crystal; system; theory; remark; Schottky barrier for electrons Φ_Bn (P away from the contact) [eV]; electron barrier height for polarization directed toward the interface [eV]; φ_Bp at the interface where P points from the electrode into the film [eV]; depth of the valence-band maximum below the electrode Fermi level (P toward the interface) [eV]
polar Pca2_1 HfO2(001) slab between the Ti faces of two TiN(111) electrodes shorted together; 8 cation planes thick, rock-salt TiN strained to fit the film, abrupt single-domain model, polarization counted from cubic fluorite, with 1/2 O removed and 1/2 N added for each outermost cation at its top interface, polarized away from the top interface; LDA on r2SCAN+rVV10 geometries; the same calculation in HSE06 missed its lab check; 1.30; 1.04; 3.00; 3.25
(001)-oriented polar orthorhombic Hf0.5Zr0.5O2 (space group Pca2_1) between short-circuited (110)-oriented molybdenum electrodes; 8 cation planes thick, ordered alloy, bcc Mo strained to fit the film, abrupt single-domain model, polarization relative to cubic fluorite, Nb replacing the metal in the top electrode's first plane, P pointing toward the top interface; LDA on r2SCAN+rVV10 geometries; the same calculation in HSE06 missed its lab check; 1.26; 0.95; 2.73; 3.05
polar Pca2_1 Hf0.5Zr0.5O2(001) slab between the Ti faces of two TiN(111) electrodes shorted together; ordered alloy slab spanning 8 cation planes, NaCl-structure TiN constrained to the film's in-plane lattice, one domain, abrupt interfaces, 1/2 extra hydrogen per outermost cation at the top interface, P referenced to cubic fluorite and pointing away from that interface; PBEsol with a finer k-mesh on r2SCAN+rVV10 geometries; "the same calculation in HSE06 missed its lab check; the film became distorted at an interface"; 0.86; 0.33; 3.16; 3.68